[r2SCAN] Cu₄La₄O₄S₃Se (P4mm, No. 99): electron mass (in the ab plane) = 0.45 m_e, electron mass (along c) = 3.2 m_e
[r2SCAN+rVV10] Cl₅Cs₂In₃ (C2/m, No. 12): electron mass (along b) = 0.47 m_e, electron mass (at 10° from c) = 2.2 m_e, electron mass (at 10° from the normal to the bc plane) = 5.4 m_e
[r2SCAN] LiSi2As3 (Cc): electron mass (along [101]) = 0.15 m_e, electron mass (along b) = 0.63 m_e, electron mass (along [10−1]) = 0.98 m_e
[r2SCAN] AlB₂O₆Sc (R3̄, No. 148): electron mass (in the ab plane) = 2.9 m_e, electron mass (along c) = 11 m_e
[r2SCAN] AsCu₂LiSe₄ (I4̄2m, No. 121): electron mass (in the ab plane) = 0.32 m_e, electron mass (along c) = 0.30 m_e
[r2SCAN] CuInHfTe2S (Cmcm): electron mass (along a) = 0.12 m_e, electron mass (along c) = 0.68 m_e, electron mass (along b) = 0.70 m_e
[r2SCAN+rVV10] S₃TeZr₂ (C2/m, No. 12): electron mass (at 2° from c) = 0.45 m_e, electron mass (along b) = 0.93 m_e, electron mass (at 2° from the normal to the bc plane) = 2.3 m_e
[r2SCAN] Ce₆S₁₄Si₂Zn (P3, No. 143): electron mass (in the ab plane) = 18 m_e, electron mass (along c) = 11 m_e
[r2SCAN] BaIO₆V (P1, No. 1): electron mass (at 5° from the normal to the ac plane) = 1.3 m_e, electron mass (at 15° from a) = 3.8 m_e, electron mass (at 15° from the normal to the ab plane) = 36 m_e
[r2SCAN+rVV10] BH₃Se (Pmc2₁, No. 26): electron mass (along a) = 0.26 m_e, electron mass (along c) = 0.78 m_e, electron mass (along b) = 1.1 m_e
[r2SCAN+rVV10] Cs2HfSe3 (Cmcm): electron mass (along c) = 0.23 m_e, electron mass (along a) = 2.6 m_e, electron mass (along b) = 11 m_e
[r2SCAN] La₂MoN₄ (P2₁/c, No. 14): electron mass (along b) = 0.74 m_e, electron mass (along c) = 2.0 m_e, electron mass (normal to the bc plane) = 6.0 m_e
[r2SCAN] AlGe₈K₅ (R3̄m, No. 166): electron mass (in the ab plane) = 0.36 m_e, electron mass (along c) = 0.98 m_e
[r2SCAN] PbO2 (I4/m): electron mass (in the ab plane) = 0.35 m_e, electron mass (along c) = 0.24 m_e
[r2SCAN] F₇Np₂Rb (Cmmm, No. 65): electron mass (along c) = 0.60 m_e, electron mass (along a) = 0.66 m_e, electron mass (along b) = 0.69 m_e
[r2SCAN] B₅Lu₃O₁₂ (Pmna, No. 53): electron mass (along a) = 0.99 m_e, electron mass (along b) = 1.2 m_e, electron mass (along c) = 1.2 m_e
[r2SCAN] AsBeH (Pmc2₁, No. 26): electron mass (along c) = 0.097 m_e, electron mass (along b) = 0.21 m_e, electron mass (along a) = 0.29 m_e
[r2SCAN+rVV10] gallium antimonide (P4₂/mnm, No. 136): electron mass (in the ab plane) = 0.16 m_e, electron mass (along c) = 0.34 m_e; vs expt.: GaSb (F-43m): electron mass = 0.041 m_e (300 K), electron mass = 0.044 m_e (band edge)
[r2SCAN+U+rVV10] KTi2Cl6 (C2/m): electron mass (along b) = 3.4 m_e, electron mass (along a) = 3.8 m_e
[r2SCAN] GeLi₃Mg₅Sb₃ (R3m, No. 160): electron mass (in the ab plane) = 0.25 m_e, electron mass (along c) = 0.52 m_e
[r2SCAN+rVV10] rubidium tetrachloropalladate (P4/mmm, No. 123): electron mass (in the ab plane) = 0.87 m_e, electron mass (along c) = 13 m_e
[r2SCAN+rVV10] C12H7ClFN3 (P-1): electron mass (along a) = 2.3 m_e
[r2SCAN] CCdFO₃Rb (P6̄c2, No. 188): electron mass (in the ab plane) = 0.54 m_e, electron mass (along c) = 0.64 m_e
[r2SCAN] BaErF₅ (C2/c, No. 15): electron mass (along b) = 0.64 m_e, electron mass (at 5° from the normal to the bc plane) = 0.70 m_e, electron mass (at 5° from c) = 0.80 m_e